Simulation summary

Ag7ZrF15 (space group Cm)
functional: DFT-r2SCAN
atomic volume: 14 Å3/atom

CsHfF5 (space group P4/mmm)
functional: DFT-HSE06
calculated smallest direct gap: 8.71 eV

LiFeF<sub>4</sub> (space group #109)
functional: r²SCAN+U
enthalpy of formation: -2.8 eV atom⁻¹

wurtzite CdSe (space group #186), gap: G0W0, wavelength: 589, thickness: 500
functional: r²SCAN+rVV10 with independent particles and G0W0's gap
spread of the absorption onset energy E<sub>onset</sub> between polarisations: 0.05 eV
linear absorption coefficient at a wavelength of 589 nm: 4.39 per μm
theoretical maximum solar cell efficiency for a film 500 nm thick: 25.4 %
high-frequency dielectric constant ε<sub>∞</sub> in the independent-particle approximation: 5.87
observed: electronic permittivity = 6.2

Rb<sub>4</sub>Pb<sub>3</sub>P<sub>4</sub>S<sub>15</sub> (space group #1)
functional: DFT-r2SCAN
atomic volume: 28 Å3/atom

CrN (space group #166)
functional: DFT-r2SCAN
enthalpy of formation: -0.8 eV atom⁻¹
observed: CrN (γ, Fm-3m): formation enthalpy = -29 kcal/mol

Cs<sub>3</sub>AgNiO<sub>3</sub> (space group #107)
functional: DFT-r2SCAN
atomic volume: 26 Å3/atom

paraelectric SbSI (space group #62)
functional: HSEsol
net magnetization: 0.0 μB per atom

Ba<sub>3</sub>BiO<sub>3</sub>Br<sub>3</sub> (space group #160)
functional: an optimally tuned hybrid (PBE-based)
tuned fraction of short-range exact exchange: 47.9 %
Wannier spread Ω of the orbital used for tuning: 1.89 Å²

Ba<sub>3</sub>MnTe<sub>4</sub>Br (space group #140)
functional: DFT-PBE
enthalpy of formation: -1.4 eV atom⁻¹

vacancy-ordered double perovskite Cs<sub>2</sub>PdBr<sub>6</sub> (space group #225), temperature: 300, carriers: electrons, doping: 19
functional: AMSET in r²SCAN with spin-orbit coupling
AMSET-calculated electron mobility μ<sub>e</sub> at 300 K: 11 cm²/Vs
Seebeck coefficient calculated with AMSET at 300 K and an electron concentration of 10¹⁹ cm⁻³: -327 μV/K
(S²σ)_max (n-type, T = 300 K, AMSET): 12.3 μW/(cm K²)

BaTi<sub>4</sub>O<sub>9</sub> (space group #59)
functional: DFT-r2SCAN
enthalpy of formation: -3.4 eV atom⁻¹